| Compound | Symmetry | System | Theory | Remark | Result | expt. |
|---|---|---|---|---|---|---|
| Na₂MoCl₄F₂ | C2/m | - | PBEsol | doubtful: the cell and its end members may not have kept one structure | energy of mixing from Na2MoF6 and Na2MoCl6 in the P-31m structure 0.284 meV/atom | - |
| Co₃IrAl₃Ga | Pmmm | - | PET-OMat-S (machine-learned potential) | - | transverse speed of sound in a polycrystal 3.202 km/s; elastic Debye temperature 460.7 K | - |
| BiRuF6 | R-3 | Sn substituting for Ru, 1 in 4 | LDA | - | calculated gap between filled and empty levels 0.000 eV | - |
| CdTe | Pbca | (001) face, film thickness 8.0 Å | r²SCAN | - | electron affinity 3.66 eV | CdTe (F-43m): electron affinity = 4.4 eV (approximate value) |
| ZrNbCN | P3m1 | - | PBEsol | - | density of states within about 0.4 eV of the Fermi level 0.225 states/eV per atom | - |
| Mo₂V₂S₅Se₃ | Pm | - | rVV10 | - | density of states within about 0.4 eV of the Fermi level 0.578 states/eV per atom | - |
| BaLaTe2 | R3m | Sr substituting for Ba, 1 in 7 | PBEsol | - | density of states within about 0.4 eV of the Fermi level 0.554 states/eV per atom | - |
| Sc₂S | P4/nmm | - | r²SCAN | - | density of states within about 0.2 eV of the Fermi level 0.715 states/eV per atom | - |
| KCrO2 | P63/mmc | (11-20) surface, 7.6 Å film | HSEsol | not the ground state | largest spin moment on one atom 2.659 μB | - |
| SrMg₂InSn | I4mm | (100) face, film thickness 9.3 Å | r²SCAN | doubtful: the k-mesh, or the interpolation on it, may be too coarse | work function 3.51 eV | - |
| La2Au4GaSi3 | P-4m2 | Ge substituting for Si (4-fold site), 1 in 12 | WC | - | density of states within about 0.4 eV of the Fermi level 0.366 states/eV per atom | - |
| Mg₂VRh₅B₂ | P4/mbm | - | HSE06 | - | density of states within about 0.4 eV of the Fermi level 0.253 states/eV per atom; spin polarisation near the Fermi level 16.32 %; largest spin moment on one atom 1.233 μB | - |
| Mn₃Ni₂ | P4/mmm | - | PET-OMat-S (machine-learned potential) | - | volume 12.3 Å³ per atom | - |
| ordered Hg₀.₅Zn₀.₅Se | Cm | (010) face, film thickness 10.3 Å | Stillinger-Weber (force field) | - | surface energy 0.71 J/m² | - |
| RuRh₄ | R3̄m | (101̄1) face, film thickness 9.2 Å | HSE06 | doubtful: it includes the strain energy of another functional's geometry | surface energy 2.70 J/m² | - |
| Na2AuCoO4 | Amm2 | (010) surface, 9.0 Å film | r2SCAN+rVV10 | not the ground state | net magnetic moment 0.25 μB per atom | - |
| CrMoB | P4/nbm | - | BEEF-vdW | - | density of states within about 0.4 eV of the Fermi level 0.772 states/eV per atom | - |
| AgIBr₂ | C2/m | - | SevenNet-0+D3(BJ) (machine-learned potential) | doubtful: it relaxed to a cell whose proportions differ from the given one's by over 8% | lowest optical phonon at the zone centre (negative if imaginary) 31.54 cm⁻¹ | - |
| Rb₃NaW₂O₈ | P3̄m1 | substitutional vanadium impurity at the tungsten site, 1 in every 6 substituted | PBEsol | - | net spin moment of the cell 1 μB; largest spin moment on one atom 0.343 μB | - |
| Cd₂Zn₃S₄Se | Imm2 | (010) face, film thickness 7.9 Å | HSE06 | - | mean distance to the nearest neighbour 2.362 Å; distance between the film's outermost nuclei 6.431 Å; shortest distance between two atoms 2.290 Å | - |
| HgZn3S4 | R3m | neutral Hg-on-Zn antisite (site 2 of 6), 48-atom cell, from the pure elements | LDA | doubtful: it includes the strain energy of another functional's geometry | formation energy 0.82 eV | - |
| LaIrPd | Imma | - | r2SCAN+SOC | - | volume 19.4 Å³ per atom | - |
| ordered Ta₀.₂₅Nb₀.₇₅N | Amm2 | neutral nitrogen-site vacancy (next to 4 Nb and 2 Ta), 24 atoms per supercell | r²SCAN | - | mean outward shift of the defect site's first shell of neighbours 0.017 Å; largest shift of a host atom 0.024 Å | - |
| Au4Ag | I4/m | - | HSE06 | - | formation energy -0.03 eV per atom | - |
| TiMo₂ | P3̄m1 | (101̄0) face, film thickness 7.6 Å | HSE03 | - | work function 3.93 eV | - |
| Sc₃Rh₄Zn | R3̄m | (101̄0) face, film thickness 6.4 Å | PBEsol | - | density of states within about 0.2 eV of the Fermi level 0.472 states/eV per atom | - |
| Sr₂AgZn | P4/mmm | (110) face, film thickness 8.2 Å | PBEsol | - | surface energy 0.60 J/m² | - |
| La₂Pd₄InSi₃ | P4̄m2 | neutral lanthanum-site vacancy, 30 atoms per supercell | PBEsol | - | density of states within about 0.4 eV of the Fermi level 0.562 states/eV per atom | - |
| NbSe₂ | P6₃/mmc | substitutional iridium impurity at the niobium site (site 2 of 2), 1 in every 12 substituted | GFN1-xTB (tight binding) | doubtful: it relaxed to a cell whose proportions differ from the given one's by over 8% | density of states within about 0.4 eV of the Fermi level 0.896 states/eV per atom | - |
| MgZnSn₂As₄ | I4̄ | substitutional gallium impurity at the tin site (site 1 of 2), 1 in every 10 substituted | HSE06 | doubtful: the k-mesh, or the interpolation on it, may be too coarse | calculated widest gap near the Fermi level 0.983 eV | - |
| CaAl₂Te₄ | - | (100) surface slab, around 12 Å in thickness, indices relative to the ordered structure's axes | r²SCAN | - | ionization potential 5.94 eV | - |
| ordered In₀.₆Ga₀.₄Te | C2/m | neutral indium-on-tellurium antisite (site 1 of 3), 30 atoms per supercell | r2SCAN+D3(BJ)-ATM | - | density of states within about 0.4 eV of the Fermi level 0.331 states/eV per atom | - |